Calculated properties

N12 predicts that BaSrTl4O4 in P2/m has a hole conductivity effective mass (directional harmonic mean) of 0.627 mₑ.